Calculated properties

YIn<sub>5</sub>N<sub>6</sub> (P3m1) / r2SCAN meta-GGA / E<sub>f</sub>: -0.36 eV atom⁻¹
Ti6AlC4 (Cmcm) / r2SCAN meta-GGA / E<sub>f</sub>: -0.84 eV atom⁻¹
NaBi<sub>4</sub>Mg<sub>2</sub>O<sub>4</sub>F<sub>9</sub> (Cmc2<sub>1</sub>) / HSEsol / E<sub>f</sub>: -2.50 eV atom⁻¹
ScPd2Sb (Fm-3m) / r2SCAN+rVV10 / E<sub>f</sub>: -0.86 eV atom⁻¹
CaCdF<sub>4</sub> (I4<sub>1</sub>/amd) / r2SCAN meta-GGA / E<sub>f</sub>: -3.37 eV atom⁻¹
Y<sub>2</sub>HfGeTe<sub>6</sub> (C2/m) / r2SCAN+rVV10 / E<sub>f</sub>: -1.08 eV atom⁻¹
(NO)(PF<sub>6</sub>) (Pa-3) / r2SCAN+rVV10 / E<sub>f</sub>: -2.13 eV atom⁻¹
CaTh<sub>2</sub>CuAs<sub>3</sub>Te (C2) / r2SCAN meta-GGA / E<sub>f</sub>: -1.23 eV atom⁻¹
Cu<sub>4</sub>ZnV<sub>2</sub>O<sub>8</sub> (P-4) / r2SCAN+U / E<sub>f</sub>: -1.50 eV atom⁻¹
Li<sub>3</sub>Sc<sub>4</sub>Ni<sub>4</sub>Zn<sub>3</sub>Sb<sub>7</sub> (Imm2) / HSE06 hybrid DFT / E<sub>f</sub>: -0.76 eV atom⁻¹
TeS<sub>2</sub> (R-3m) / r2SCAN+D4 / E<sub>f</sub>: 0.10 eV atom⁻¹
MgTi<sub>2</sub>O<sub>4</sub> (R3m) / r2SCAN meta-GGA / E<sub>f</sub>: -3.10 eV atom⁻¹
KSbO<sub>2</sub> (C2/c) / r2SCAN+rVV10 / E<sub>f</sub>: -1.70 eV atom⁻¹
Ta<sub>5</sub>W<sub>4</sub>B<sub>2</sub> (Cmmm) / r2SCAN meta-GGA / E<sub>f</sub>: -0.38 eV atom⁻¹
Zn<sub>10</sub>Ni<sub>3</sub>O<sub>16</sub> (C2/m) / r2SCAN meta-GGA / E<sub>f</sub>: -1.36 eV atom⁻¹
Zr5Ta2Nb5O5N15 (Cm) / r2SCAN meta-GGA / E<sub>f</sub>: -1.87 eV atom⁻¹
SrCdZnSb<sub>2</sub> (P3m1) / r2SCAN meta-GGA / E<sub>f</sub>: -0.60 eV atom⁻¹
Li2VF6 (R-3) / r2SCAN+U+rVV10 / E<sub>f</sub>: -3.06 eV atom⁻¹
HfTi<sub>2</sub>TaN<sub>4</sub> (I4/mmm) / r2SCAN meta-GGA / E<sub>f</sub>: -1.69 eV atom⁻¹
Cs<sub>2</sub>HgCdBr<sub>6</sub> (Fm-3m) / r2SCAN meta-GGA / E<sub>f</sub>: -1.32 eV atom⁻¹
Nb<sub>5</sub>Te<sub>4</sub> (I4/m) / r2SCAN meta-GGA / E<sub>f</sub>: -0.44 eV atom⁻¹
LaMg2TaN4 (P3121) / DFT (PBEsol) / E<sub>f</sub>: -1.18 eV atom⁻¹
Cu2AlBSe4 (I-4) / r2SCAN meta-GGA / E<sub>f</sub>: -0.46 eV atom⁻¹
Ga<sub>2</sub>Al<sub>2</sub>C<sub>3</sub> (R-3m) / HSE06 hybrid DFT / E<sub>f</sub>: 0.17 eV atom⁻¹